gallium zinc oxide (amorphous, 5 Ga per 1 Zn), O atom (bonded to 2 Ga and 1 Zn; to 3 Ga and 1 Zn without the defect; 2.73 Å from the defect) at interstitial H (charge -1; as H on metal; nearest metals Ga at 1.6 Å, Ga at 1.6 Å, Ga at 2.9 Å, Ga at 3.0 Å and Ga at 3.3 Å) | DFT (r2SCAN) (remark: not checked against measurements; a learned potential made the glass; usually not the lowest form at this charge; without the cell's charged background, about 0.2 eV higher per unit of positive charge; with the core hole its sign may differ) | initial-state chemical shift of the O 1s binding energy from its mean in the defect-free film: -0.17 eV | defect-induced initial-state shift in the O 1s binding energy of the same atom: -0.01 eV
amorphous In-Ga-Zn-O (In:Ga:Zn = 1:3:2), O atom (bonded to 2 Ga and 1 Zn; 3.28 Å from the defect) at an O vacancy with one H 2.6 Å away (charge -1; as H on metal; the missing O was bonded to 1 Ga and 3 Zn; the metals nearest to the vacant site are Ga at 1.5 Å, Zn at 1.7 Å, Zn at 1.8 Å, Zn at 3.0 Å and Ga at 3.3 Å) | DFT (r2SCAN) (remark: not checked against measurements; a learned potential made the glass; metals trap two of the electrons, and in HSE06 such forms are almost never as stable as charge +1; without the cell's charged background, about 0.2 eV higher per unit of positive charge; with the core hole its sign may differ) | initial-state chemical shift of the O 1s binding energy from its mean in the defect-free film: 0.04 eV | defect-induced initial-state shift in the O 1s binding energy of the same atom: -0.18 eV
amorphous In-Ga-Zn oxide (In:Ga:Zn = 4:1:1), O atom (bonded to 2 In and 2 Zn; 3.41 Å from the defect) at an O vacancy with one H 4.2 Å away (charge -1; as H on metal; the missing O was bonded to 1 In and 2 Ga; the metals nearest to the vacant site are Zn at 1.7 Å, In at 1.8 Å, In at 2.3 Å, In at 2.4 Å and Ga at 3.5 Å) | DFT (r2SCAN) (remark: not checked against measurements; a learned potential made the glass; metals trap two of the electrons, and in HSE06 such forms are almost never as stable as charge +1; without the cell's charged background, about 0.2 eV higher per unit of positive charge; with the core hole its sign may differ) | initial-state chemical shift of the O 1s binding energy from its mean in the defect-free film: 0.47 eV | defect-induced initial-state shift in the O 1s binding energy of the same atom: -0.05 eV
amorphous In-Zn oxide (In:Zn = 1:3), O atom (bonded to 1 In and 3 Zn; 2.42 Å from the defect) at interstitial H (charge -1; as H on metal; nearest metals Zn at 1.6 Å, Zn at 1.7 Å, Zn at 2.0 Å, Zn at 2.6 Å and Zn at 3.4 Å) | DFT (r2SCAN) (remark: not checked against measurements; a learned potential made the glass; usually not the lowest form at this charge; without the cell's charged background, about 0.2 eV higher per unit of positive charge; with the core hole its sign may differ) | initial-state chemical shift of the O 1s binding energy from its mean in the defect-free film: -0.35 eV | defect-induced initial-state shift in the O 1s binding energy of the same atom: -0.02 eV
indium gallium oxide (amorphous, 1 In per 2 Ga), O atom (bonded to 1 In and 2 Ga; 3.17 Å from the defect) at interstitial H (charge -1; as a hydroxyl; nearest metals Ga at 2.5 Å, Ga at 2.6 Å, In at 2.6 Å, Ga at 2.8 Å and In at 2.8 Å) | DFT (r2SCAN) (remark: not checked against measurements; a learned potential made the glass; metals trap two of the electrons, and in HSE06 such forms are almost never as stable as charge +1; includes a lasting rearrangement of the glass; without the cell's charged background, about 0.2 eV higher per unit of positive charge; with the core hole its sign may differ) | initial-state chemical shift of the O 1s binding energy from its mean in the defect-free film: -0.06 eV | defect-induced initial-state shift in the O 1s binding energy of the same atom: -0.01 eV
amorphous In-Ga-Zn-O (In:Ga:Zn = 1:4:1), O atom (bonded to 1 In, 1 Ga and 1 Zn; 3.86 Å from the defect) at an O vacancy (charge +2; the missing O was bonded to 3 Ga; nearest metals Ga at 1.7 Å, Ga at 2.3 Å, Ga at 2.3 Å, Ga at 3.4 Å and Ga at 3.6 Å) | DFT (r2SCAN) (remark: not checked against measurements; a learned potential made the glass; without the cell's charged background, about 0.2 eV higher per unit of positive charge; with the core hole its sign may differ) | initial-state chemical shift of the O 1s binding energy from its mean in the defect-free film: 0.26 eV | defect-induced initial-state shift in the O 1s binding energy of the same atom: 0.45 eV
amorphous InGaZnO4, O atom (bonded to 1 In, 1 Ga and 2 Zn; 3.51 Å from the defect) at interstitial H (charge +1; as a hydroxyl; nearest metals Zn at 2.6 Å, In at 2.6 Å, Ga at 2.6 Å, In at 2.7 Å and Zn at 2.8 Å) | DFT (r2SCAN) (remark: not checked against measurements; a learned potential made the glass; includes a lasting rearrangement of the glass; without the cell's charged background, about 0.2 eV higher per unit of positive charge; with the core hole its sign may differ) | initial-state chemical shift of the O 1s binding energy from its mean in the defect-free film: 0.21 eV | defect-induced initial-state shift in the O 1s binding energy of the same atom: 0.05 eV
indium gallium oxide (amorphous, 2 In per 1 Ga), O atom (bonded to 4 In and 1 Ga; 2.94 Å from the defect) at interstitial H (charge -1; as H on metal; nearest metals Ga at 1.6 Å, In at 2.1 Å, In at 2.6 Å, In at 3.2 Å and In at 3.5 Å) | DFT (r2SCAN) (remark: not checked against measurements; a learned potential made the glass; usually not the lowest form at this charge; without the cell's charged background, about 0.2 eV higher per unit of positive charge; with the core hole its sign may differ) | initial-state chemical shift of the O 1s binding energy from its mean in the defect-free film: -0.34 eV | defect-induced initial-state shift in the O 1s binding energy of the same atom: 0.09 eV
amorphous In-Ga-Zn-O (In:Ga:Zn = 2:1:1), O atom (bonded to 2 In and 1 Ga; 3.73 Å from the defect) at interstitial H (charge -1; as a hydroxyl; nearest metals Ga at 2.2 Å, Zn at 2.3 Å, In at 2.4 Å, In at 3.0 Å and In at 3.0 Å) | DFT (r2SCAN) (remark: not checked against measurements; a learned potential made the glass; it may ionize in a larger cell; metals trap two of the electrons, and in HSE06 such forms are almost never as stable as charge +1; without the cell's charged background, about 0.2 eV higher per unit of positive charge; with the core hole its sign may differ) | initial-state chemical shift of the O 1s binding energy from its mean in the defect-free film: 0.11 eV | defect-induced initial-state shift in the O 1s binding energy of the same atom: 0.17 eV
amorphous In-Ga-Zn-O (In:Ga:Zn = 1:2:1), O atom (bonded to 1 In, 1 Ga and 1 Zn; 3.60 Å from the defect) at an O vacancy (charge 0; the missing O was bonded to 1 In, 1 Ga and 1 Zn; nearest metals Ga at 1.7 Å, In at 1.8 Å, Zn at 1.9 Å, Ga at 3.7 Å and In at 4.0 Å) | DFT (r2SCAN) (remark: not checked against measurements; a learned potential made the glass; with the core hole its sign may differ) | initial-state chemical shift of the O 1s binding energy from its mean in the defect-free film: -0.35 eV | defect-induced initial-state shift in the O 1s binding energy of the same atom: -0.02 eV
amorphous In-Ga-Zn-O (In:Ga:Zn = 5:1:3), O atom (bonded to 2 In and 1 Ga; 3.10 Å from the defect) at an O vacancy holding one H (charge +1; as H on metal; the missing O was bonded to 4 In; nearest metals In at 2.0 Å, In at 2.0 Å, In at 2.3 Å, In at 3.6 Å and In at 3.6 Å) | DFT (r2SCAN) (remark: not checked against measurements; a learned potential made the glass; without the cell's charged background, about 0.2 eV higher per unit of positive charge; with the core hole its sign may differ) | initial-state chemical shift of the O 1s binding energy from its mean in the defect-free film: -0.31 eV | defect-induced initial-state shift in the O 1s binding energy of the same atom: 0.13 eV
indium gallium oxide (amorphous, 1 In per 1 Ga), O atom (bonded to 3 In and 1 Ga; to 2 In and 1 Ga without the defect; 3.65 Å from the defect) at an O vacancy (charge +2; the missing O was bonded to 3 In and 1 Ga; nearest metals In at 2.4 Å, In at 2.4 Å, Ga at 2.5 Å, In at 2.6 Å and Ga at 3.1 Å) | DFT (r2SCAN) (remark: not checked against measurements; a learned potential made the glass; includes a lasting rearrangement of the glass; without the cell's charged background, about 0.2 eV higher per unit of positive charge; with the core hole its sign may differ) | initial-state chemical shift of the O 1s binding energy from its mean in the defect-free film: 0.28 eV | defect-induced initial-state shift in the O 1s binding energy of the same atom: 0.61 eV
amorphous In-Ga-Zn-O (In:Ga:Zn = 3:1:2), O atom (neighbours Ga at 1.85 Å (which has 4 O), Zn at 1.96 Å (3 O), In at 2.06 Å (5 O), Zn at 2.43 Å (6 O); 2.9 Å from the defect) at an O vacancy holding two H (charge 0; as two H on metals; the missing O was bonded to 1 In and 2 Zn; nearest metals Zn at 2.0 Å, In at 2.0 Å, Zn at 2.3 Å, In at 3.2 Å and Ga at 3.5 Å) | DFT (r2SCAN) (remark: not checked against measurements; a learned potential made the glass; with the core hole its sign may differ) | initial-state chemical shift of the O 1s binding energy from its mean in the defect-free film: 0.36 eV | defect-induced initial-state shift in the O 1s binding energy of the same atom: 0.22 eV
amorphous In-Ga-Zn-O (In:Ga:Zn = 10:1:1), O atom (bonded to 3 In; 2.61 Å from the defect) at an O vacancy with one H 2.5 Å away (charge -1; as H on metal; the missing O was bonded to 3 In and 1 Ga; the metals nearest to the vacant site are Ga at 1.6 Å, In at 2.1 Å, In at 2.2 Å, In at 2.4 Å and In at 3.6 Å) | DFT (r2SCAN) (remark: not checked against measurements; a learned potential made the glass; the structure isn't a minimum in HSE06; metals trap two of the electrons, and in HSE06 such forms are almost never as stable as charge +1; without the cell's charged background, about 0.2 eV higher per unit of positive charge; with the core hole its sign may differ) | initial-state chemical shift of the O 1s binding energy from its mean in the defect-free film: -0.24 eV | defect-induced initial-state shift in the O 1s binding energy of the same atom: -0.07 eV
indium gallium oxide (amorphous, 3 In per 1 Ga), O atom (neighbours Ga at 1.85 Å (which has 4 O), Ga at 1.94 Å (5 O), In at 2.09 Å (5 O); 2.83 Å from the defect) at an O vacancy holding one H (charge +1; as H on metal; the missing O was bonded to 3 In; nearest metals In at 2.2 Å, In at 2.5 Å, In at 2.6 Å, In at 2.8 Å and Ga at 3.0 Å) | DFT (r2SCAN) (remark: not checked against measurements; a learned potential made the glass; without the cell's charged background, about 0.2 eV higher per unit of positive charge; with the core hole its sign may differ) | initial-state chemical shift of the O 1s binding energy from its mean in the defect-free film: 0.33 eV | defect-induced initial-state shift in the O 1s binding energy of the same atom: -0.28 eV
gallium zinc oxide (amorphous, 1 Ga per 1 Zn), O atom (bonded to 1 Ga and 2 Zn; 2.90 Å from the defect) at an O vacancy holding one H (charge -1; as H on metal; the missing O was bonded to 2 Ga and 1 Zn; nearest metals Ga at 1.2 Å, Ga at 1.7 Å, Zn at 2.7 Å, Ga at 3.5 Å and Zn at 3.6 Å) | DFT (r2SCAN) (remark: not checked against measurements; a learned potential made the glass; metals trap two of the electrons; without the cell's charged background, about 0.2 eV higher per unit of positive charge; with the core hole its sign may differ) | initial-state chemical shift of the O 1s binding energy from its mean in the defect-free film: -0.45 eV | defect-induced initial-state shift in the O 1s binding energy of the same atom: 0.05 eV
amorphous Ga2O3, O atom (neighbours Ga at 1.84 Å (which has 4 O), Ga at 1.85 Å (4 O), Ga at 2.11 Å (6 O); 3.77 Å from the defect) at an O vacancy (charge +2; the missing O was bonded to 3 Ga; nearest metals Ga at 1.6 Å, Ga at 2.5 Å, Ga at 2.7 Å, Ga at 3.2 Å and Ga at 3.3 Å) | DFT (r2SCAN) (remark: not checked against measurements; a learned potential made the glass; without the cell's charged background, about 0.2 eV higher per unit of positive charge; with the core hole its sign may differ) | initial-state chemical shift of the O 1s binding energy from its mean in the defect-free film: 0.17 eV | defect-induced initial-state shift in the O 1s binding energy of the same atom: 0.92 eV
amorphous In-Ga-Zn-O (In:Ga:Zn = 2:3:1), O atom (bonded to 3 Ga; 3.23 Å from the defect) at interstitial H (charge +1; as a hydroxyl; nearest metals Ga at 2.4 Å, Ga at 2.5 Å, In at 2.7 Å, Ga at 2.9 Å and Ga at 3.0 Å) | DFT (r2SCAN) (remark: not checked against measurements; a learned potential made the glass; without the cell's charged background, about 0.2 eV higher per unit of positive charge; with the core hole its sign may differ) | initial-state chemical shift of the O 1s binding energy from its mean in the defect-free film: 0.74 eV | defect-induced initial-state shift in the O 1s binding energy of the same atom: -0.01 eV
indium gallium oxide (amorphous, 1 In per 5 Ga), O atom (bonded to 3 Ga; 3.27 Å from the defect) at interstitial H (charge +1; as a hydroxyl; nearest metals Ga at 2.3 Å, Ga at 2.5 Å, Ga at 2.5 Å, Ga at 2.7 Å and Ga at 3.2 Å) | DFT (r2SCAN) (remark: not checked against measurements; a learned potential made the glass; without the cell's charged background, about 0.2 eV higher per unit of positive charge; with the core hole its sign may differ) | initial-state chemical shift of the O 1s binding energy from its mean in the defect-free film: -0.86 eV | defect-induced initial-state shift in the O 1s binding energy of the same atom: 0.12 eV
amorphous In-Zn oxide (In:Zn = 2:1), O atom (bonded to 2 In and 2 Zn; 3.72 Å from the defect) at an O vacancy (charge +2; the missing O was bonded to 2 In and 1 Zn; nearest metals Zn at 1.5 Å, In at 2.1 Å, Zn at 2.7 Å, In at 2.9 Å and Zn at 3.1 Å) | DFT (r2SCAN) (remark: not checked against measurements; a learned potential made the glass; without the cell's charged background, about 0.2 eV higher per unit of positive charge; with the core hole its sign may differ) | initial-state chemical shift of the O 1s binding energy from its mean in the defect-free film: -0.34 eV | defect-induced initial-state shift in the O 1s binding energy of the same atom: -0.15 eV
amorphous In-Ga-Zn-O (In:Ga:Zn = 3:2:1), O atom (bonded to 1 In, 1 Ga and 2 Zn; 3.97 Å from the defect) at interstitial H (charge +1; as a hydroxyl; nearest metals Ga at 2.2 Å, Ga at 2.4 Å, Zn at 2.5 Å, In at 3.0 Å and In at 3.0 Å) | DFT (r2SCAN) (remark: not checked against measurements; a learned potential made the glass; without the cell's charged background, about 0.2 eV higher per unit of positive charge; with the core hole its sign may differ) | initial-state chemical shift of the O 1s binding energy from its mean in the defect-free film: 0.27 eV | defect-induced initial-state shift in the O 1s binding energy of the same atom: 0.04 eV
amorphous In-Ga-Zn oxide (In:Ga:Zn = 1:1:2), O atom (bonded to 2 Ga and 1 Zn; 3.11 Å from the defect) at interstitial H (charge -1; as H on metal; nearest metals Zn at 1.6 Å, Ga at 1.7 Å, Ga at 3.5 Å, In at 3.5 Å and In at 3.6 Å) | DFT (r2SCAN) (remark: not checked against measurements; a learned potential made the glass; usually not the lowest form at this charge; without the cell's charged background, about 0.2 eV higher per unit of positive charge; with the core hole its sign may differ) | initial-state chemical shift of the O 1s binding energy from its mean in the defect-free film: 0.28 eV | defect-induced initial-state shift in the O 1s binding energy of the same atom: -0.15 eV
amorphous-phase In2O3, O atom (bonded to 4 In; 3.01 Å from the defect) at an O vacancy holding two H (charge 0; as two H on metals; the missing O was bonded to 3 In; nearest metals In at 2.2 Å, In at 2.3 Å, In at 2.4 Å, In at 3.2 Å and In at 3.2 Å) | DFT (r2SCAN) (remark: not checked against measurements; a learned potential made the glass; with the core hole its sign may differ) | initial-state chemical shift of the O 1s binding energy from its mean in the defect-free film: 0.43 eV | defect-induced initial-state shift in the O 1s binding energy of the same atom: 0.28 eV
amorphous In-Zn oxide (In:Zn = 5:1), O atom (bonded to 4 In; to 3 In without the defect; 2.74 Å from the defect) at interstitial H (charge -1; as H on metal; nearest metals In at 1.8 Å, Zn at 1.9 Å, In at 2.8 Å, Zn at 2.9 Å and In at 2.9 Å) | DFT (r2SCAN) (remark: not checked against measurements; a learned potential made the glass; usually not the lowest form at this charge; without the cell's charged background, about 0.2 eV higher per unit of positive charge; with the core hole its sign may differ) | initial-state chemical shift of the O 1s binding energy from its mean in the defect-free film: -0.57 eV | defect-induced initial-state shift in the O 1s binding energy of the same atom: -0.36 eV